Simulation summary

With DFT (PBEsol), we obtain for Ta₂CN(112̄0) surface [P6̄m2] (7.4 Å film) an E_surf of 3.13 J m-2.
Calculations on Mg₂Au₂Ag₃(100) surface [C2/m] (8.8 Å film) with EAM (force field) yield an E_surf of 0.70 J m-2.
With DFT (PBEsol), we obtain for Zn₅STe₄(100) surface [Imm2] (6.3 Å film) an E_surf of 0.36 J m-2.
With MEAM (force field), we obtain for Pt₃Ni₄(010) surface [Immm] (7.1 Å film) an E_surf of 2.00 J m-2.
Calculations on the (110) surface of InNiBi [F-43m] (9.0 Å film) with optPBE-vdW (remark: doubtful: it includes the strain energy of another functional's geometry) yield an E_surf of 0.53 J m-2.
Calculations on VMo₅(100) surface [Cmmm] (4.4 Å film) with r2SCAN meta-GGA yield an E_surf of 2.96 J m-2.
With MACE-MPA-0+D3(BJ) (machine-learned potential), we obtain for MgCd₄Se₂Te₃(010) surface [Cm] (8.9 Å film) an E_surf of 0.38 J m-2.
Calculations on In₅N₂AsSb₂(010) surface [Cm] (6.0 Å film) with PET-MAD-S 1.6 (machine-learned potential) yield an E_surf of 0.54 J m-2.
Calculations on Pt₄AuSn(001) surface [P2₁/m] (6.9 Å film) with DFT (PBEsol) yield an E_surf of 1.20 J m-2.
Calculations on CoPdNi₄(112̄0) surface [P3m1] (6.3 Å film) with r2SCAN meta-GGA (remark: doubtful: it includes the strain energy of another functional's geometry) yield an E_surf of 2.08 J m-2.
Calculations on Sc₂InS(112̄0) surface [R3m] (7.0 Å film) with r²SCAN+SOC yield an E_surf of 1.10 J m-2.
Calculations on Ca₂NbN₃(001) surface [C2/c] (10.5 Å film) with vdW-DF3-opt2 (remark: doubtful: it includes the strain energy of another functional's geometry) yield an E_surf of 1.54 J m-2.
With WC, we obtain for BaZrNb₂O₈(101̄0) surface [P3̄m1] (5.1 Å film) (remark: doubtful: it includes the strain energy of another functional's geometry) an E_surf of 1.65 J m-2.
With HSE06 hybrid DFT, we obtain for ScZr₅Rh₆(010) surface [Cmmm] (20.7 Å film) (remark: doubtful: it includes the strain energy of another functional's geometry) an E_surf of 1.46 J m-2.
With r2SCAN meta-GGA, we obtain for FePtNi₂(100) surface [I4/mmm] (5.5 Å film) (remark: doubtful: it includes the strain energy of another functional's geometry) an E_surf of 2.37 J m-2.
With r2SCAN meta-GGA, we obtain for the (10-11) surface of La6NbO12 [R-3] (13.2 Å film) an E_surf of 1.01 J m-2.
Calculations on Rb₂AgBiCl₆(100) surface [I4/m] (14.6 Å film) with PET-OMAD-S (machine-learned potential) yield an E_surf of 0.18 J m-2.
Calculations on Sc₃Cu(010) surface [Immm] (7.1 Å film) with vdW-DF2 (remark: doubtful: it includes the strain energy of another functional's geometry) yield an E_surf of 1.01 J m-2.
With r2SCAN meta-GGA, we obtain for WFePt₂(100) surface [I4/mmm] (5.7 Å film) (remark: doubtful: it includes the strain energy of another functional's geometry) an E_surf of 2.58 J m-2.
Experiment gives Fe (α (bcc), Im-3m) a mean surface energy of 2.2 J/m². Calculations on A15 Fe(001) surface (11.6 Å film) with EAM (force field) yield an E_surf of 2.16 J m-2.
With DFT (PBEsol), we obtain for the (100) surface of CdZn2STe2 [I-4m2] (4.2 Å film) an E_surf of 0.26 J m-2.
Calculations on SrMgZn₂Ge₂(112̄0) surface [P3̄m1] (10.7 Å film) with GAM (remark: doubtful: it includes the strain energy of another functional's geometry) yield an E_surf of 0.46 J m-2.
With HSE06 hybrid DFT, we obtain for Li₂BaSiTe₄(100) surface [I4̄2m] (7.5 Å film) an E_surf of 0.26 J m-2.
Calculations on Pb₂SnSSe₂(100) surface [Imm2] (8.4 Å film) with PET-MAD-S 1.6 (machine-learned potential) yield an E_surf of 0.23 J m-2.